DFT results

Task: estimate the PET-OMat-S (machine-learned potential) result for NaTbO$_{2}$ in I4$_{1}$/amd, #141 (ε$_{biax}$ = +0.5% in the (001) plane).
Answer: E(ε) − E(0) 0.475 meV per atom and average of the two in-plane principal stresses (tension taken as positive) 1.074 GPa